Computed values

N on O's site with added H near the interface of amorphous SiO2 on amorphous InGaZnO4 (model 2), 1.5 Å into the amorphous InGaZnO4 from interface 1 by TASK (remark: one site in one model; a metastable level in HSE06; the glass itself may hold the carrier; the passivant doesn't stay bonded at the defect; a nearby site is lower; a lower state of another sort isn't counted; includes a wider rearrangement of the stack; an unsure charge correction; its depth differs with its charge; the same calculation in HSE06 missed its lab check) → +4/+3 CTL referenced to the VBM of amorphous InGaZnO4 0.69 eV
4H-carborundum in P6_3mc, #186, silicon-vacancy-assisted migration of silicon-site phosphorus, path: the lowest for long-range travel within one plane, charge -2 by HSE06 (remark: a rival form or path lies close; not checked against measurements) → migration volume ΔVm = ∂Em/∂P -2.1 Å3
oxygen-assisted activation H2* + O* → OH* + H* on Ru(0001) precovered with 11.8 O per nm², in-plane cell area 1.02 nm² by RPBE//rev-vdW-DF2 (remark: it binds differently on the clean surface) → ETS(covered) − ETS(clean), both relative to the gas phase 1.54 eV
hydroxylated monoclinic ZrO2(-111) facet bearing 4.5 bridging OH groups per square nanometer, reaction O-H* + Hf(NEtMe)4 → O-Hf(NEtMe)3* + HNEtMe (Hf(NEtMe)4 = tetrakis(ethylmethylamido)hafnium), surface cell area 1.33 nm², p = 10 Pa by transition-state theory on rev-vdW-DF2//r²SCAN+rVV10 (remark: this method missed its lab check on sticking probabilities; includes a rearrangement of the surface; with estimated vibrations) → common logarithm of the net per-site reaction rate in s⁻¹ at 150 °C, competition from other reactions ignored 4.1, common logarithm of the net per-site reaction rate in s⁻¹ at 250 °C, competition from other reactions ignored 4.0, common logarithm of the net per-site reaction rate in s⁻¹ at 350 °C, competition from other reactions ignored 3.5, common logarithm of the net per-site reaction rate in s⁻¹ at 450 °C, competition from other reactions ignored 2.3
TaAl3 (tantalum trialuminide) in I4/mmm, #139, cleavage along the (110) plane, D022 structure, cut between atomic planes 1.36 Å apart, with Al outermost on one side and Ta and Al on the other by r²SCAN (remark: not checked against measurements) → Griffith work of fracture after relaxation in a 1×1 in-plane cell (both fracture surfaces together) 3.48 J m-2, rigid W_sep (both faces together, unrelaxed) 4.56 J m-2, theoretical cohesive strength for rigid-block separation 32.5 GPa, critical opening δc at peak cohesive stress 0.6 Å, rigid W_sep per broken bond 0.55 eV
organosilicate glass (SiCOH) with two methyl groups to three Si (modelled as Si27C18O45H54), reaction Si-CH3 + CH3OH → Si-OCH3 + CH4 of one molecule with one Si-CH3 bond, lowest found in a search over such bonds by PBE0-D3(BJ) on r²SCAN+rVV10 geometries (remark: the same calculation in r2SCAN+rVV10 missed its lab check on reaction energies; the glass is a bond-switching model) → E_products − E_reactants (free molecule and empty glass as reactants, byproduct removed to the gas phase) -1.31 eV
rhombohedral LaAlO3 in R-3c, interstitial Ti by DD-RSH-CAM (remark: the guest may have taken a host atom's site) → nearest-neighbour distance dNN of Ti (neighbour: O), charge +4 1.79 Å
α-cristobalite SiO2(101) slab terminated by 4.9 single Si–OH groups per nm² of surface, etch step (*O)3SiF + HCl(g) + NH3(g) → (*O)2SiClF + *OH + NH3(g) (HCl breaking the Si-O back bond, with NH3 as the proton's relay), simulation cell of 1.63 nm² by HSE06-D3(BJ)//r²SCAN+rVV10 (remark: the saddle covers only a later part of the step) → calculated thin-slab bandgap (transition state, surface states included) 7.25 eV
β-Si3N4(0001) with 6.0 OH and 6.0 NH per nm², MoO2Cl2 adsorbed on a full inhibitor layer of (dimethylamino)trimethylsilane (bound by SiMe3(NMe2) + H* → SiC3H9* + C2H7N; 2.0 per nm²), 1.50 nm² cell by optB88-vdW//r²SCAN+rVV10 (remark: not checked against measurements; the slab has a lower form) → molecular adsorption energy (negative if bound) -0.47 eV
one Zn atom in Mo(100) (substitutional site, top surface layer) by BEEF-vdW on rescaled rev-vdW-DF2 geometries (remark: the same calculation in rev-vdW-DF2 missed its lab check on pure metals) → formation energy of substitutional Zn on the Mo site (referenced to the elemental solids) -1.15 eV, segregation energy relative to the equivalent site 4.6 Å below the surface (negative if this site is favored) -2.03 eV
(2×1) Si(100) with F on every dimer atom, one each, etch step (*Ge)2SiF2 + F2(g) → (*Ge)SiF3 + *GeF (F2 breaking the Si-Ge back bond; once the site has reacted with 1 F2; Ge in place of two of the site's Si neighbours), surface area of 1.18 nm² per cell by ωB97M-V//r²SCAN+rVV10 (remark: not checked against measurements) → E(product) − E(separated reactants) -7.29 eV
bare RuAl(110) surface, surface Ru atom (bonded to 6 Al and 4 Ru, and to Mo of the adsorbate; level with the adsorbate-free surface's top heavy atom) beside reacted MoOCl4 (split into Cl3MoO (on Al and Ru) and Cl (on Al and Ru)), adsorbed at a surface density of 1.00 × 10¹⁴ per cm² by r²SCAN ΔSCF on r²SCAN+rVV10 geometries (remark: its lab check passed, but had no case like this; other products may be lower) → binding energy offset of the ruthenium 3d5/2 photoemission peak from the substrate's own peak 0.61 eV, ΔBE_initial(Ru 3d5/2) vs. substrate peak 0.53 eV, screening component of the substrate-referenced ruthenium 3d5/2 binding-energy shift 0.08 eV
(001)-oriented polar orthorhombic Hf0.5Zr0.5O2 (space group Pca2_1) between short-circuited boron-terminated ZrB2(0001) electrodes, idealized single-domain stack with sharp interfaces, ordered alloy film of 8 cation planes, its in-plane lattice imposed on ZrB2 (AlB2 prototype), polarization taken as the change from cubic fluorite by TASK on r²SCAN+rVV10 geometries (remark: not checked against measurements) → out-of-plane electric field Ez inside the film (negative if antiparallel to P) 2.6 MV/cm
amorphous form of In2O3, O atom (neighbours In at 2.07 Å (which has 4 O), In at 2.13 Å (4 O), In at 2.26 Å (5 O), In at 2.29 Å (5 O); 3.95 Å from the defect) at an O vacancy (charge +2; the missing O was bonded to 4 In; nearest metals In at 2.2 Å, In at 2.3 Å, In at 2.3 Å, In at 2.7 Å and In at 3.6 Å) by r²SCAN with half a core hole (remark: such values missed their lab check; a learned potential made the glass; includes a lasting rearrangement of the glass) → O K-edge NEXAFS onset shift referenced to the same atom without the defect 0.03 eV, O K-edge XAS centroid shift vs. the same atom in the defect-free structure -0.26 eV
disordered RuO2 layer on Ru(0001), with 3.8 OH per nm² (a model of ruthenium's native oxide), reaction O-H* + Hf(NMe2)4 → O-Hf(NMe2)3* + HNMe2 (Hf(NMe2)4 = tetrakis(dimethylamido)hafnium) at a full inhibitor layer of aniline (bound by aniline + OH* → C6H6N* + H2O; 3.8 per nm²), less one molecule per cell,, A = 1.57 nm² per cell by r²SCAN+rVV10 (remark: not checked against measurements; its electronic state is in doubt; one patch of a glass that a learned potential made; the top may be a constrained point on the way into the layer) → saddle-point energy relative to the isolated reactants -0.34 eV, transition-state destabilization by the inhibitor (positive if raised), inhibited minus uninhibited surface at their respective best sites 2.99 eV
Sb at the Σ9 (221)[1-10] symmetric tilt grain boundary in fcc Cu, one solute atom per 0.77 nm² by r²SCAN (remark: this method missed its lab check) → E_seg,min (from a bulk Cu substitutional site, negative if bound) -0.39 eV